Simulation summary

DFT (r2SCAN) run on Ba6Mg7H26 (Immm, #71) finished: heat of formation = -0.49 eV atom⁻¹
r2SCAN+rVV10 run on InSbS (Cm, #8) finished: heat of formation = -0.42 eV atom⁻¹
r2SCAN+U run on CaFeTeO6 (P312, #149) finished: heat of formation = -1.82 eV atom⁻¹
DFT (r2SCAN) run on BaSm2O4 (Pnma, #62) finished: heat of formation = -3.48 eV atom⁻¹